α-quartz SiO2 [P3221], S on O's site next to interstitial H, net spin 1 μB at charge 0 and 0 μB at charge -1, in a metastable form at charge -1 | r2SCAN meta-GGA (remark: one charge is never the lowest (negative U); one vibration describes it poorly; such values missed their lab check) | electron–phonon coupling strength (Huang–Rhys factor) in charge state 0, from the geometry of charge state -1 57 | effective harmonic phonon energy of the q = 0 potential energy curve in the 0/-1 configuration coordinate diagram 34 meV | electron–phonon coupling strength (Huang–Rhys factor) in charge state -1, from the geometry of charge state 0 36 | effective harmonic phonon energy of the q = -1 potential energy curve in the 0/-1 configuration coordinate diagram 71 meV | spectral width of the emission at T = 0 K (h⁺ capture, initial q = -1) 0.64 eV